{"compound": "CO adsorbed on chlorinated monoclinic HfO2(-111), with 2.3 terminal Cl and 6.9 bridging Cl per nm²", "system": "coverage 0.76 per nm², intact", "method": "r2SCAN+rVV10", "remark": "not checked against measurements", "adsorption energy E_ads (negative = exothermic) [eV]": -0.15}
{"compound": "hydroxylated α-Al2O3(0001), with 15.3 bridging OH per nm²", "system": "O atom (in C3H8AlO2; bonded to C and Al; accepting an H bond from O) of the adsorbed product of the step O-AlMe(OiPr)* + H2O → O-Al(OH)(OiPr)* + CH4 (earlier: AlMe2(OiPr) monomer binds at O-H and loses Me as CH4), coverage 0.73 per nm²", "method": "r2SCAN ΔSCF on r2SCAN+rVV10 geometries", "remark": "its lab check passed, but had no case like this; the product may have lower forms", "O 1s XPS binding energy referred to the vacuum level of the surface before adsorption and calibrated to a single measured peak [eV]": 534.89, "XPS chemical shift of O 1s from the substrate component [eV]": 0.65, "initial-state O 1s chemical shift referenced to the substrate signal [eV]": 0.19, "final-state (screening) contribution to the O 1s binding energy shift from the substrate line [eV]": 0.46}